DFT results

compound; symmetry; system; method; remark; result
Sr₂ZrSnO₆ (100); I4/m, No. 87; t_film = 8.7 Å; HSE06@PBE; -; theoretical lowest direct band-gap energy E_dir 4.243 eV
Zr₂Pt₂SeS₇; -; 2D sheet; r²SCAN; doubtful; ionization potential 6.49 eV
Ba₂InBi (110); Amm2, No. 38; t_film = 5.4 Å; revPBE; -; vacuum work function 2.76 eV
In₅AlGa₂P₃Sb₅; Pm, No. 6; -; r²SCAN+D4; doubtful: it includes the strain energy of another functional's geometry; E_f -0.23 eV atom⁻¹